Simulation summary

Within HSE, RhCo5 in P-62m (remark: doubtful: it includes the strain energy of another functional's geometry) is found to have an E$_f$ of 0.00 eV/atom.